DFT results

polar o-ZrO₂ with 6.25% of the cations replaced by Y and 1.56% of the O sites left vacant as compensation, +3% biaxial strain relative to the polar phase's (001) plane, lowest-energy orientation for this phase, one Zr₃₀Y₂O₆₃ SQS cell by r²SCAN+rVV10 → average QTAIM atomic charge of Y 2.25 e, average QTAIM atomic charge of Zr 2.69 e, average QTAIM atomic charge of O -1.35 e
WF₆* + B* → WF₅* + BF* step on the (110) surface of W by harmonic transition-state theory on r²SCAN+rVV10//rev-vdW-DF2 (remark: the same calculation in rev-vdW-DF2 missed its lab check on barriers; DFT didn't follow the whole path) → log10 of the site-normalized backward rate constant in s⁻¹ at unit coverages, 300 °C -13.7